Simulation summary

DFT (r2SCAN) run on Al2GaB2N5 (space group R3m, no. 160), under biaxial strain of -1.5% in the (0001) plane (remark: without LO-TO splitting) finished: highest-frequency Γ mode without LO–TO splitting = 1208 cm-1